{"formula": "CHCHCHCHCCH2C adsorbed on Ir(100)", "xc": "r2SCAN+rVV10//rev-vdW-DF2", "remark": "the same calculation in rev-vdW-DF2 missed its lab check", "energy of formation from CH₄(g) and H₂(g) [eV]": 5.48}
{"formula": "CH₃O adsorbed on Ru(101̄5) already carrying 8.9 CO adsorbates per square nanometre", "case": "1.35 nm² cell", "xc": "RPBE//rev-vdW-DF2", "remark": "the same calculation in rev-vdW-DF2 missed its lab check on clean surfaces; the layer rearranges into a higher form than its reference, and a lower one may exist; the search may have missed a lower arrangement of the layer", "formation energy taking CH₄(g), H₂O(g) and H₂(g) as reference states [eV]": 1.36, "change in adsorption energy relative to the clean surface (positive = weaker binding) [eV]": 0.70}
{"formula": "C2 adsorbed on Rh(111) already carrying 3.0 CHC adsorbates per square nanometre", "case": "1.01 nm² cell", "xc": "RPBE//rev-vdW-DF2", "remark": "the same calculation in rev-vdW-DF2 missed its lab check on clean surfaces", "energy of formation from CH₄(g) and H₂(g) [eV]": 4.46, "change in adsorption energy relative to the clean surface (positive = weaker binding) [eV]": 0.29}